First-principles data

## tetragonal GaAl4P5 [I-4], (001)-plane biaxial strain: -0.8%
r2SCAN meta-GGA results
lowest q = 0 optical phonon frequency ν_opt (minus sign if imaginary): 139.4 cm^-1
isotropic average of the lattice thermal conductivity tensor at 300 K: 45.04 W/mK
lattice thermal conductivity perpendicular to the c axis at 300 K: 45.24 W/mK
κph ∥ c at 300 K: 44.64 W/mK
mean phonon thermal conductivity κph at 300 K, excluding phonon-isotope scattering: 46.09 W/mK

## monoclinic SnSi2Ge2 [Cm], at a pressure of 1 GPa
PET-OMAD-S (machine-learned potential) results
volume per atom: 23.2 Å^3/atom

## orthorhombic Ag2PbS3 [Cmc21]
HSE06 hybrid DFT results
ΔHf: -0.14 eV atom⁻¹

## hexagonal LuHfN [P-6m2]
SevenNet-l3i5 (machine-learned potential) results
B0: 109 GPa

## tetragonal LiAgGa2Te4 [I-4]
DFT-LDA results
volume per atom: 28.5 Å^3/atom

## laitakarite (Bi4Se3), ε_biax = +3% in the (0001) plane, all other strains zero
SevenNet-0+D3(BJ) (machine-learned potential) results
E_strained − E_unstrained: 14.87 meV atom⁻¹
average of the two in-plane principal stresses (tension taken as positive): 2.452 GPa

## tetragonal MgRuNi2C [P4/mmm]
DFT-LDA results
remark: doubtful: it includes the strain energy of another functional's geometry
ΔHf: -0.13 eV atom⁻¹

## monoclinic Cs3NaAu2AsP [Pm]
r²SCAN+D3(BJ) results
CBM effective mass: 0.44 m0

## trigonal InGa7Se6S2 [P3m1], +2% [11-20] uniaxial strain
r²SCAN+D3(BJ) results
lowest q = 0 optical phonon frequency ν_opt (minus sign if imaginary): 11.66 cm^-1

## C49-titanium disilicide, (100)-plane biaxial strain: +2%
DFT (PBEsol) results
remark: without LO-TO splitting
highest Γ-point phonon frequency: 449 cm^-1

## hexagonal LuIr [P63/mmc]
PET-OMat-S (machine-learned potential) results
lowest q = 0 optical phonon frequency ν_opt (minus sign if imaginary): 75.49 cm^-1

## monoclinic MgSnP2O8 [C2/m], (100)-plane biaxial strain: -0.5%
HSE06 hybrid DFT results
calculated bandgap: 4.96 eV

## rhombohedral HfGe3Si2N8 [R3m]
DFT (PBEsol) results
C13: 138.8 GPa
C33: 439.3 GPa
C44: 106.7 GPa
ν_VRH: 0.286
longitudinal sound velocity vl (polycrystalline): 7.774 km s⁻¹
polycrystalline transverse sound velocity: 4.254 km s⁻¹

## tetragonal thallium(I) tungstate [I-42m]
MACE-MPA-0 (machine-learned potential) results
lowest q = 0 optical phonon frequency ν_opt (minus sign if imaginary): 30.43 cm^-1

## wurtzite-derived Mg2SbN3 [Cmc21], -2.4% strain along [001], no Poisson relaxation
r2SCAN meta-GGA results
average distance from each atom to its closest neighbor: 1.997 angstrom
shortest N–neighbor distance in the first coordination shell: 1.948 angstrom
longest N–neighbour distance in the first coordination sphere: 2.143 angstrom

## orthorhombic Ti2Ni5Pd [C222]
PET-OMat-S (machine-learned potential) results
polycrystalline transverse sound velocity: 3.033 km s⁻¹
Debye temperature ΘD from the average sound velocity: 437.4 K

## tetragonal BaNiRhP2 [I-4m2]
MACE-MPA-0 (machine-learned potential) results
Hill shear modulus: 34.13 GPa
Young's modulus (Voigt–Reuss–Hill average): 87.69 GPa
C11: 133.9 GPa
C12: 37.96 GPa
C13: 47.54 GPa
C33: 86.42 GPa

## Fe2PbO4 [Fd-3m]
WC results
remark: not the ground state
net spin moment: 1.28 μB/atom

## Ti3Ni3In2Ga [Amm2]
r2SCAN meta-GGA results
ΔHf: -0.40 eV atom⁻¹

## tetragonal B2NP [P-4m2], +2% strain along [001], no Poisson relaxation
DFT (PBEsol) results
E_strained − E_unstrained: 5.261 meV atom⁻¹
uniaxial tensile stress (negative in compression): 9.857 GPa

## tetragonal BaFeRhP2 [I-4m2]
r2SCAN meta-GGA results
volume per atom: 18.9 Å^3/atom

## InGa3As3N [Pm]
r2SCAN meta-GGA results
lowest q = 0 optical phonon frequency ν_opt (minus sign if imaginary): 59.32 cm^-1

## trigonal Li4Se3S [P3m1]
MS2 results
calculated bandgap: 0.81 eV

## trigonal MgCu2ZnGa2 [P-3m1]
HSE06 hybrid DFT results
volume per atom: 15.4 Å^3/atom

## monoclinic TaWIr10 [C2/m]
SevenNet-0 (machine-learned potential) results
volume per atom: 14.9 Å^3/atom

## triclinic CaGe2O5 [P-1], (100)-plane biaxial strain: -2%
PET-OMat-S (machine-learned potential) results
remark: without LO-TO splitting
highest Γ-point phonon frequency: 841 cm^-1

## rhombohedral NaMgZnBO3Br2 [R3]
vdW-DF-cx results
remark: doubtful
hole eff. mass (directional harmonic avg.): 3.362 m0

## monoclinic AgAuInAlS2Se2 [C2]
OFR2 results
volume per atom: 23.8 Å^3/atom

## trigonal LiSrZnF6 [P312], ε_biax = +1.5% in the (0001) plane, all other strains zero
MACE-MPA-0 (machine-learned potential) results
remark: without LO-TO splitting
highest Γ-point phonon frequency: 393 cm^-1

## cubic TiCo4Ga [F-43m]
SevenNet-0 (machine-learned potential) results
lowest q = 0 optical phonon frequency ν_opt (minus sign if imaginary): 39.20 cm^-1

## SnHf2SiO8 [Immm]
HSE06 hybrid DFT results
crystal density: 7.824 g cm⁻³
average distance from each atom to its closest neighbor: 1.903 angstrom
lattice parameter a: 6.161 angstrom
unit-cell parameter b: 6.589 angstrom
length of lattice vector c: 6.605 angstrom
average of the 6 shortest interatomic distances from the Hf site: 2.072 angstrom

## tetragonal RbNa2CuS2 [I4/mmm]
optB88-vdW results
volume per atom: 27.4 Å^3/atom